## tantalum carbide in Fm-3m, Iᵢ defect, lowest-energy site, I kicks out C and occupies its site, I coordinated by 6 Ta and 12 C, host C displaced off-lattice, I referenced to HI with H₂ as by-product
r²SCAN results
remark: not checked against measurements; the small cell strains the interstitial, raising its energy
heat of solution without zero-point correction: 14.30 eV
zero-point-corrected energy of solution ΔE_sol: 14.33 eV

## single interstitial Sn atom in a-Ni₅₀Ta₅₀, largest interstitial voids as initial sites, relaxed, arithmetic mean over sites
PBEsol on r2SCAN geometries results
remark: not checked against measurements; a learned potential made the glass
E_sol vs. bulk Sn: 0.73 eV

## hafnium nitride in Fm-3m, Pd_Hf defect, chemical potentials bounded by the elemental phases or spontaneous vacancy formation, competing compounds not considered
RPBE on r2SCAN geometries results
remark: not checked against measurements
defect formation energy of dissolved Pd, Hf-rich chemical potentials, bulk Pd reference: 3.02 eV
defect formation energy of dissolved Pd, N-rich chemical potentials, bulk Pd reference: 2.25 eV

## single interstitial Zn atom in a-ZrSiO₄, total charge +1, EF halfway between the band edges, sample mean over cells with the metal at each cell's lowest-energy site
PBEsol on r2SCAN geometries results
remark: not checked against measurements; a learned potential made the glass; charge or spin leaves the guest in some cells
E_sol vs. bulk Zn: 0.70 eV
incorporation energy relative to an isolated Zn atom: -0.88 eV

## AuAl2 in Fm-3m, Nb on Al's site, rich limits set by the pure elements or spontaneous vacancies, ignoring other compounds
RPBE on r2SCAN geometries results
remark: not checked against measurements
defect formation energy of dissolved Nb, Au-rich chemical potentials, bulk Nb reference: 1.09 eV
defect formation energy of dissolved Nb, Al-rich chemical potentials, bulk Nb reference: 1.72 eV

## MoSi2 in I4/mmm, Hf on Mo's site
r²SCAN results
remark: not checked against measurements; may not be converged with the cell's size
Hf impurity formation energy, referenced to bulk Hf and bulk Mo: 1.26 eV

## TiB2 in P6/mmm, Cl trapped at a vacancy of B, Cl next to 3 B and 6 Ti, including the vacancy's formation, Cl taken from HCl with release of H2, removed B referred to the pure element
r²SCAN results
remark: not checked against measurements
heat of solution without zero-point correction: 9.83 eV
zero-point-corrected energy of solution ΔE_sol: 9.84 eV

## tantalum nitride in P-6m2, Cr_Ta defect, chemical potentials bounded by the elemental phases or spontaneous vacancy formation, competing compounds not considered
optB86b-vdW on r2SCAN geometries results
remark: not checked against measurements
defect formation energy of dissolved Cr, Ta-rich chemical potentials, bulk Cr reference: 2.02 eV
defect formation energy of dissolved Cr, N-rich chemical potentials, bulk Cr reference: -0.65 eV

## single interstitial Rh atom in a-MgSiO₃, total charge +1, EF halfway between the band edges, sample mean over cells with the metal at each cell's lowest-energy site
PBEsol on r2SCAN geometries results
remark: not checked against measurements; a learned potential made the glass; the glass settled further in some cells; this method may prefer other sites
E_sol vs. bulk Rh: 3.12 eV
incorporation energy relative to an isolated Rh atom: -3.55 eV

## tungsten in Pm-3n, vacancy-trapped boron, B at an W vacancy, lowest-energy inequivalent site, CN = 8 W, vacancy E_f included, μ_B from α-rhombohedral B
PBEsol on rescaled r2SCAN geometries results
remark: not checked against measurements
heat of solution without zero-point correction: 2.35 eV

## TiTaN2 in I41/amd, interstitial O, most stable site, O next to 2 Ti and 2 Ta and 4 N, O taken from H2O with release of H2
r2SCAN+rVV10 on rescaled r2SCAN geometries results
remark: not checked against measurements; the real crystal is probably full of vacancies, unlike this ideal one
heat of solution without zero-point correction: 3.18 eV
E_sol incl. r2SCAN ZPE: 3.00 eV

## ZrSi2 in Cmcm, Na on Si's site, the lowest of the inequivalent sites
r²SCAN results
remark: not checked against measurements
Na impurity formation energy, referenced to bulk Na and bulk Si: 1.73 eV

## NbSi2 in P6222, Ir on Nb's site, rich limits set by the pure elements or spontaneous vacancies, ignoring other compounds
r²SCAN results
remark: not checked against measurements
defect formation energy of dissolved Ir, Nb-rich chemical potentials, bulk Ir reference: 1.31 eV
defect formation energy of dissolved Ir, Si-rich chemical potentials, bulk Ir reference: -0.30 eV

## single interstitial Ca atom in a-Al₃O₃N, defect charge 0, energetically preferred site of each cell, arithmetic mean over cells
DD-PBE0 on r2SCAN geometries results
remark: not checked against measurements; a learned potential made the glass
incorporation energy relative to an isolated Ca atom: -1.71 eV

## an extra W atom in organosilicate glass (SiCOH) with one methyl group to each Si, charge 0, mean over cells' lowest sites
PBEsol on r2SCAN geometries results
remark: not checked against measurements; the glass is a bond-switching model
E_sol vs. bulk W: 4.91 eV
incorporation energy relative to an isolated W atom: -4.24 eV

## TiN in Fm-3m, Ir on Ti's site
r²SCAN results
remark: not checked against measurements
Ir impurity formation energy, referenced to bulk Ir and bulk Ti: 6.68 eV

## trimolybdenum silicide in Pm-3n, Agᵢ defect
PBEsol on r2SCAN geometries results
remark: not checked against measurements; it pushes an atom of Si off its site
Ag defect formation energy (reference: elemental bulk Ag): 7.94 eV

## OsAl in Pm-3m, Be_Os defect
optB86b-vdW on r2SCAN geometries results
remark: not checked against measurements
Be impurity formation energy, referenced to bulk Be and bulk Os: 0.75 eV

## rhodium silicide in Pnma, Pd_Si defect
RPBE on r2SCAN geometries results
remark: not checked against measurements
Pd impurity formation energy, referenced to bulk Pd and bulk Si: 2.82 eV

## scandium trialuminide in Pm-3m, Brᵢ defect, most stable site: Br substituting for Al with the Al atom pushed out, Br with 9 Al and 4 Sc neighbours, Al atoms relaxed off their lattice sites, relative to gaseous Br₂
PBEsol on rescaled r2SCAN geometries results
remark: not checked against measurements
heat of solution without zero-point correction: 4.08 eV
E_sol incl. r2SCAN ZPE: 4.09 eV

## Ti₂CN in I4₁/amd, Irᵢ defect, atomically ordered alloy
RPBE on r2SCAN geometries results
remark: not checked against measurements
Ir defect formation energy (reference: elemental bulk Ir): 9.03 eV

## single interstitial Rh atom in a-Y₂Si₂O₇, total charge +3, EF halfway between the band edges, sample mean over cells with the metal at each cell's lowest-energy site
r²SCAN results
remark: not checked against measurements; a learned potential made the glass
E_sol vs. bulk Rh: 4.52 eV
incorporation energy relative to an isolated Rh atom: -0.89 eV

## Ni₂Al₃ in P-3m1, Re_Ni defect
optB86b-vdW on r2SCAN geometries results
remark: not checked against measurements
Re impurity formation energy, referenced to bulk Re and bulk Ni: 2.31 eV

## amorphous GeS2, one Xe atom, at one cell's lowest site, centred 3.34 Å from the nearest atom of the undisturbed glass, closest contact Xe to S 3.51 Å
r2SCAN+rVV10 results
remark: not checked against measurements; a learned potential made the glass
insertion energy (from the gas phase, negative when bound): -0.17 eV
zero-point vibrational energy (ZPVE) correction to the solution energy: 0.01 eV